crystal, space group, system, method, result
ordered CdS0.5Se0.5, Pmn21, -, DFT (LDA), VRH shear modulus G 17.44 GPa; isotropic Young's modulus in the Voigt–Reuss–Hill (VRH) scheme 47.69 GPa; ν_VRH 0.368; polycrystalline longitudinal elastic wave velocity vl 3.935 km s⁻¹; S-wave velocity of the polycrystalline material 1.800 km s⁻¹; Debye temperature derived from elastic moduli 204.1 K
PbCdSTe, R3m, -, DFT-r2SCAN, a-axis length 4.243 Å; lattice constant c 20.91 Å
In2CO, R3m, "neutral carbon vacancy, periodic cell with 28 atoms", r2SCAN+D3(BJ)-ATM, density of states within about 0.4 eV of the Fermi energy 0.133 states/eV per atom
potassium strontium arsenide K5Sr2As3, I4/mmm, -, DFT-PBEsol, formation energy -0.58 eV atom⁻¹
SnSi5Ge5C, Pm, "silicon-site antimony (site 1 of 5), 1-in-10 replacement", GFN1-xTB (tight binding), density of states within about 0.4 eV of the Fermi energy 0.198 states/eV per atom
Zr2CN, P-3m1, "(10-10) surface, 8.4 Å film", DFT-PBE, mean distance to the closest neighbouring atom 2.257 Å; geometric slab thickness excluding atomic radii 7.014 Å; shortest nearest-neighbor distance 2.205 Å
antifluorite Mg2Sn, -, "(110) facet, 9.5 Å thick layer", PBE+D3(BJ), conduction band minimum below the vacuum level 3.51 eV
ordered Cd0.5Zn0.5S, P3m1, "(11-20) facet, 4.0 Å thick layer", DFT-PBE, conduction band minimum below the vacuum level 3.62 eV